According to DFT-PBEsol, Ni5In2Sn (space group Cmmm) has an excess enthalpy over a mechanical mixture of Cmmm Ni5In3 and Cmmm Ni5Sn3 of -6.360 meV/atom.